First-principles data

Calculations on Ca<sub>2</sub>F<sub>2</sub>O (Cmmm, orthorhombic) with HSEsol yield a calculated E<sub>g</sub> (direct) of 4.793 eV. Calculations on Be<sub>3</sub>Na<sub>2</sub>S<sub>4</sub> (P-6m2, hexagonal) (-1.2% biaxial strain in the (0001) plane) with PBE yield a calculated E<sub>g</sub> (direct) of 2.395 eV.